First-principles data

Crystal & System & Functional & Remark & Nuclear quadrupole coupling constant C_Q of ¹⁷O [MHz] \\
\hline
low-density a-InGaZnO4 (ρ = 5.53 g/cm³) & O atom (bonded to 3 In and 1 Ga; 3.91 Å from the defect) at interstitial H (charge +1; as a hydroxyl; nearest metals Zn at 2.5 Å, Ga at 2.7 Å, In at 2.8 Å, Zn at 2.9 Å and Zn at 3.0 Å) & LAK on r2SCAN geometries & such values missed their lab check; a learned potential made the glass & -1.63 \\